Calculated properties

Formula & Case & Method & Remark & Defect-induced shift of the same atom's O K-edge onset [eV] & Shift of the intensity-weighted mean energy of the O K-edge absorption vs. the same atom with the defect absent [eV] \\
\hline
melt-quenched amorphous InGaZnO$_4$ (quench rate 270 K/ps) & O atom (of a hydroxyl; neighbours Zn at 2.09 Å (which has 4 O), In at 2.18 Å (5 O), In at 2.23 Å (5 O); H at 1.027 Å; 1.03 Å from the defect) at interstitial H (charge +1; as a hydroxyl; nearest metals In at 2.4 Å, In at 2.6 Å, Zn at 2.8 Å, Zn at 2.8 Å and Ga at 2.8 Å) & r²SCAN with a full core hole & such values missed their lab check; a learned potential made the glass & 1.81 & 0.88 \\